{"compound": "carbon (C)", "space_group": "#227", "system": "Mg-vacancy complex, charge -3, spin 1/2, about Ci symmetry, nucleus: C with 4 C at 1.53 to 1.55 Å, 3.86 Å from the atom with the most spin, mean of 2 alike", "method": "r2SCAN on HSE06 geometries", "local spin population from Voronoi analysis [electrons]": 0.010}
{"compound": "4H-silicon carbide", "system": "As replacing Si next to a Si vacancy, h and k Si sites, moment 1 μB for q = -2 and 0 μB for q = -3, metastable structure for q = -2", "method": "r2SCAN", "remark": "this method missed its lab check", "(2−/3−) triple acceptor level above the valence band [eV]": 2.37, "(2−/3−) triple acceptor level below the conduction band [eV]": 0.23}
{"compound": "orthorhombic strontium bismuth tantalate", "space_group": "#36", "system": "Ga replacing Ta", "method": "r2SCAN", "remark": "this charge state isn't settled", "Bader charge of the Ga atom in charge state +2 [e]": 2.01, "Bader charge of the Ga atom in charge state +1 [e]": 2.03}
{"compound": "Ta-site Nb in amorphous Ni50Ta50", "system": "site average", "method": "PBEsol on r2SCAN geometries", "remark": "not checked against measurements; a learned potential made the glass; only 1 site gave a value; sites were chosen for an easy hop of the host's atom", "defect-pair binding energy with a neighbouring V_Ta (positive: attractive, negative: repulsive) [eV]": -0.07, "migration barrier into a neighboring Ta vacancy [eV]": 0.03}
{"compound": "reaction Sc(Me-amd)Cp2* → Sc(cyclo[CCHCHCHCH])(Me-amd)(Cp)* + H* on Al/Sc-terminated Al3Sc(111) precovered with 15.3 Al per nm²", "system": "2.03 nm² cell, Me-amd: N,N'-dimethylacetamidinate", "method": "RPBE//rev-vdW-DF2", "remark": "the surface itself rearranges; the layer rearranges into a higher form than its reference, and a lower one may exist; the barrier may be too low, as DFT didn't follow the whole path; only an estimate, as no saddle converged; the reactant is unbound in this method, so this means little", "activation energy (Ea) relative to the adsorbed reactant state [eV]": 1.12}
{"compound": "gaseous Ir(HCOO)Cl2", "method": "ωB97M-V//ωB97X-D3(BJ)", "remark": "the singlet is spin-contaminated, so the true gap may be twice this; strong spin-orbit coupling is left out", "E(singlet) − E(triplet) [kJ/mol]": 29.8}
{"compound": "α-alumina", "system": "Tc replacing Al, charge +1, spin 3/2, about C3 symmetry, nucleus: Al with 6 O at 1.85 to 1.97 Å, 3.3 Å from the atom with the most spin, mean of 3 alike", "method": "r2SCAN on HSE06 geometries", "²⁷Al CQ [MHz]": 1.46, "local spin population from Voronoi analysis [electrons]": 0.005}
{"compound": "structurally distorted (100)-oriented cubic TaN with a bare surface", "system": "surface Ta atom (bonded to 5 N, and to O of the adsorbate; 0.5 Å below the adsorbate-free surface's top heavy atom; one of 4 alike) beside intact adsorbed Ti(OiPr)4, adsorbate coverage of 0.65 per nm²", "method": "RPBE ΔSCF on r2SCAN+rVV10 geometries", "remark": "its lab check passed, but had no case like this; the thin slab distorts; the surface is metastable, as it has a lower form; the slab is probably too thin, so it may be 0.4 eV off; its calibration, in a metal, may not carry over", "Ta 4f7/2 binding energy (referenced to the Fermi level, calibrated to one measured line) [eV]": 23.83}
{"compound": "amorphous In-Ga-Zn oxide (In:Ga:Zn = 1:1:4)", "system": "O atom (bonded to 1 In, 1 Ga and 2 Zn; to 1 In, 1 Ga and 1 Zn without the defect; 3.79 Å from the defect) at interstitial H (charge -1; as a hydroxyl; nearest metals Zn at 2.3 Å, Zn at 2.7 Å, Zn at 2.7 Å, Ga at 2.8 Å and In at 2.8 Å)", "method": "r2SCAN", "remark": "not checked against measurements; a learned potential made the glass; metals trap two of the electrons, and in HSE06 such forms are almost never as stable as charge +1; includes a lasting rearrangement of the glass; without the cell's charged background, about 0.2 eV higher per unit of positive charge; with the core hole its sign may differ", "O 1s binding energy shift in the initial-state approximation, relative to the O mean in the pristine film [eV]": 0.63, "defect-induced initial-state shift in the O 1s binding energy of the same atom [eV]": 0.71}
{"compound": "a-In-Ga-O (cation ratio In:Ga = 1:2)", "system": "In atom (bonded to 6 O; 3.63 Å from the defect) at an O vacancy (charge 0; the missing O was bonded to 1 In and 2 Ga; nearest metals Ga at 1.2 Å, In at 2.2 Å, Ga at 2.6 Å, Ga at 2.8 Å and Ga at 3.5 Å)", "method": "LAK on r2SCAN geometries", "remark": "such values missed their lab check, which had only other elements; a learned potential made the glass; the sign means little, as η is near 1", "¹¹⁵In C_Q [MHz]": 190}
{"compound": "H/Si(100)-(2×1) with H-Si-Si-H dimers", "system": "etch step (*Si)2(*SiH)SiH + Br(g) → (*Si)2(*SiH)Si• + HBr(g) (Br• taking H), 1.18 nm² slab model", "method": "r2SCAN+rVV10", "remark": "the saddle may be that of another motion; without the halogen atom's spin-orbit coupling", "zero-point vibrational energy (ZPVE) contribution to the transition state energy relative to isolated reactants [eV]": -0.07}
{"compound": "HZO (HfZrO4)", "space_group": "#7", "system": "W replacing Hf next to a Hf vacancy, polar orthorhombic phase, Hf and Zr in alternate (001) planes, charge -1, spin 1/2, about C1 symmetry, nucleus: Zr with 7 O at 2.03 to 2.30 Å, 4.17 Å from the atom with the most spin", "method": "DD-PBE0 on HSE06 geometries", "remark": "this charge is never the stable one", "e²qQ/h (⁹¹Zr) [MHz]": 22.6, "local spin population from Voronoi analysis [electrons]": 0.007}